First-principles data

B3LYP-D4/C-PCM with no outer waters gives [In(SO4)(H2O)5]⁺ in aqueous solution (octahedral, singlet, ligand bound by 1 sulfuryl O; ligand, in any protonation state: sulfate) a highest ν_harm of 3792 cm⁻¹.
B3LYP-D4/C-PCM with no outer waters predicts that the [In(C2H3N3)(H2O)5]³⁺ complex in water (octahedral, singlet, ligand bound by 1 ring N, protonated at ring N; ligand, in any protonation state: 1,2,4-triazole) has a highest ν_harm of 3791 cm⁻¹.
B3LYP-D4/C-PCM with no outer waters gives aqueous [Si(C2H3O2)2(OH)4]²⁻ (octahedral, singlet, ligand bound by 2 carboxyl O; ligand, in any protonation state: acetate) a highest ν_harm of 3835 cm⁻¹.
B3LYP-D4/C-PCM with no outer waters predicts that [Sb(HO2)2(OH)4]− in water (octahedral, singlet, ligand bound by 2 O, protonated at O ×2; ligand, in any protonation state: peroxide) has a highest ν_harm of 3780 cm⁻¹.
B3LYP-D4/C-PCM with no outer waters predicts that [Ce(NH3)(OH)(H2O)6]²⁺(aq) (distorted square antiprismatic, doublet) has a highest ν_harm of 3869 cm⁻¹.
B3LYP-D4/C-PCM with no outer waters gives the aqueous [TiO(C2F3O2)(OH)(H2O)3] complex (distorted octahedral, singlet, ligand bound by 1 carboxyl O; ligand, in any protonation state: trifluoroacetate) a highest ν_harm of 3843 cm⁻¹.
B3LYP-D4/C-PCM with no outer waters gives aqueous [Co(HO2)(H2O)5]²⁺ (octahedral, quintet, ligand bound by 1 O, protonated at O; ligand, in any protonation state: peroxide) (remark: a ligand is largely a radical, so the oxidation state is only formal) a highest ν_harm of 3823 cm⁻¹.
B3LYP-D4/C-PCM with no outer waters gives [Cu(C6H15NO3)(H2O)]⁺ in aqueous solution (roughly tetrahedral, singlet, ligand bound by 2 alcohol OH and 1 amine N, protonated at alcohol O and coordinated alcohol O ×2; ligand, in any protonation state: triethanolamine) a highest ν_harm of 3802 cm⁻¹.
B3LYP-D4/C-PCM with no outer waters gives [Zn(C3H10N2)(H2O)4]²⁺(aq) (octahedral, singlet, ligand bound by 2 amine N; ligand, in any protonation state: 1,3-diaminopropane) a highest ν_harm of 3833 cm⁻¹.
B3LYP-D4/C-PCM with no outer waters gives [Pt(C2H7NO)(H2O)2]²⁺(aq) (square planar, singlet, ligand bound by 1 alcohol OH and 1 amine N, protonated at coordinated alcohol O; ligand, in any protonation state: ethanolamine) a highest ν_harm of 3770 cm⁻¹.
B3LYP-D4/C-PCM with no outer waters predicts that aqueous [Co(C2H5O7P2)(H2O)4]⁻ (octahedral, quartet, ligand bound by 2 phosphoryl O, protonated at alcohol O and phosphoryl O; ligand, in any protonation state: 1-hydroxyethane-1,1-diphosphonate) has a highest ν_harm of 3828 cm⁻¹.
B3LYP-D4/C-PCM with no outer waters gives [Ru(NH3)4(OH)(H2O)]²⁺(aq) (doublet state, octahedral geometry) a highest ν_harm of 3800 cm⁻¹.
B3LYP-D4/C-PCM with no outer waters predicts that [Fe(C2H4NO2)(H2O)4]²⁺(aq) (octahedral, sextet, ligand bound by 1 O on N and 1 carbonyl O, protonated at amide N; ligand, in any protonation state: acetohydroxamate) has a highest ν_harm of 3816 cm⁻¹.
B3LYP-D4/C-PCM with no outer waters predicts that aqueous [Cu(C2H8N2)(H2O)3]²⁺ (square pyramidal, doublet, ligand bound by 2 amine N; ligand, in any protonation state: ethylenediamine) has a highest ν_harm of 3837 cm⁻¹.
B3LYP-D4/C-PCM with no outer waters predicts that aqueous [Ti(NH3)(H2O)5]³⁺ (octahedral, doublet) has a highest ν_harm of 3809 cm⁻¹.
B3LYP-D4/C-PCM with no outer waters predicts that aqueous [B(C3H2O4)(OH)2]⁻ (tetrahedral, singlet, ligand bound by 2 carboxyl O; ligand, in any protonation state: malonate) has a highest ν_harm of 3822 cm⁻¹.
B3LYP-D4/C-PCM with no outer waters predicts that [Hg(C6H5N3)(OH)(H2O)2]⁺ in aqueous solution (distorted seesaw, singlet, ligand bound by 1 ring N, protonated at ring N; ligand, in any protonation state: benzotriazole) has a highest ν_harm of 3842 cm⁻¹.
B3LYP-D4/C-PCM with no outer waters gives the aqueous [Fe(C6H4O2)(H2O)4] complex (octahedral, quintet, ligand bound by 2 phenolic O; ligand, in any protonation state: catecholate) a highest ν_harm of 3835 cm⁻¹.
B3LYP-D4/C-PCM with no outer waters predicts that aqueous [WO2(C2H3O2)(OH)2(H2O)]⁻ (distorted octahedral, singlet, ligand bound by 1 carboxyl O; ligand, in any protonation state: acetate) has a highest ν_harm of 3798 cm⁻¹.
B3LYP-D4/C-PCM with no outer waters gives the aqueous [Fe(OH)3(H2O)3] complex (distorted octahedral, sextet) a highest ν_harm of 3831 cm⁻¹.
B3LYP-D4/C-PCM with no outer waters gives the [In(C2H3N)(H2O)5]³⁺ complex in water (octahedral, singlet, ligand bound by 1 N; ligand, in any protonation state: acetonitrile) a highest ν_harm of 3789 cm⁻¹.
B3LYP-D4/C-PCM with no outer waters gives aqueous [Ge(H2PO4)(OH)3(H2O)] (trigonal bipyramidal, singlet, ligand bound by 1 phosphoryl O, protonated at phosphoryl O ×2; ligand, in any protonation state: phosphate) a highest ν_harm of 3790 cm⁻¹.
B3LYP-D4/C-PCM with no outer waters predicts that [Zn(C3H4N2)2(H2O)4]²⁺(aq) (octahedral, singlet, ligand bound by 2 ring N, protonated at ring N ×2; ligand, in any protonation state: imidazole) has a highest ν_harm of 3834 cm⁻¹.
B3LYP-D4/C-PCM with no outer waters predicts that [Rh(OH)(H2O)5]²⁺(aq) (singlet state, octahedral geometry) has a highest ν_harm of 3791 cm⁻¹.